Computed values

| Crystal | Space group | Case | Theory | Result | experimental value |
|---|---|---|---|---|---|
| zinc blende ZnS | F-43m | Ag substituting for Zn, 25% Ag | LDA | cell length a 5.345 Å; mean dopant–neighbour distance over the 4 closest atoms 2.403 Å; change in average atomic volume 3.495 % | - |
| CdSr | Pm-3m | In-on-Cd substitution, 25% In substitution | PBEsol | cell length a 3.984 Å; mean dopant–neighbour distance over the 8 closest atoms 3.450 Å; change in average atomic volume 0.440 % | - |
| In3PAs2 | P3m1 | C substituting for P, 1 in 4 | PBEsol | cell length a 4.183 Å; c lattice constant 10.37 Å; mean dopant–neighbour distance over the 4 closest atoms 2.227 Å; change in average atomic volume -3.974 % | - |
| TaP$_4$ | C2/c | - | PBEsol | cell length a 5.351 Å; b-axis length 11.42 Å; c lattice constant 5.911 Å | - |
| body-centered cubic elemental lithium | - | - | PBE | cell length a 3.437 Å | a = 3.5 Å (bcc, 298 K) |
| MgGeCS | Pmm2 | - | r2SCAN | cell length a 3.345 Å; b-axis length 3.635 Å; c lattice constant 5.495 Å; mass density 3.505 g cm⁻³; average nearest-neighbor distance ⟨d$_{NN}$⟩ 2.103 Å; mean separation ⟨d⟩ between sulfur and its 4 closest neighbors 2.428 Å | - |
| Al$_3$InO$_6$ | Cm | - | PBE | cell length a 12.40 Å; b-axis length 3.069 Å; c lattice constant 5.863 Å; mass density 4.451 g cm⁻³; average nearest-neighbor distance ⟨d$_{NN}$⟩ 1.833 Å; mean separation ⟨d⟩ between indium and its 6 closest neighbors 2.162 Å | - |
| 1T-hafnium(IV) selenide | P-3m1 | P-on-Se substitution, 12.5% P substitution | PBE+D3(BJ) | cell length a 3.688 Å; c lattice constant 5.944 Å; mean dopant–neighbour distance over the 3 closest atoms 2.554 Å; change in average atomic volume -3.466 % | - |
| C49 TiSi2 | Cmcm | Hf substituting for Ti, 25% Hf | PBE | cell length a 3.584 Å; b-axis length 13.86 Å; c lattice constant 3.602 Å; mean dopant–neighbour distance over the 10 closest atoms 2.738 Å; change in average atomic volume 3.994 % | - |
| wurtzite GaN | P63mc | Se substituting for N, 1 in 18 | PBEsol | cell length a 3.232 Å; c lattice constant 5.287 Å; mean dopant–neighbour distance over the 4 closest atoms 2.348 Å; change in average atomic volume 5.282 % | - |
| Co$_2$YGe$_2$ | I4/mmm | In-on-Ge substitution, substitution level 1/10 | PBEsol | cell length a 3.931 Å; c lattice constant 10.10 Å; mean dopant–neighbour distance over the 5 closest atoms 2.503 Å; change in average atomic volume 2.308 % | - |
| B3As2Sb | P3m1 | - | r2SCAN | cell length a 3.502 Å; c lattice constant 8.587 Å; mass density 5.537 g cm⁻³; average nearest-neighbor distance ⟨d$_{NN}$⟩ 2.095 Å; separation of the closest pair of atoms 2.053 Å | - |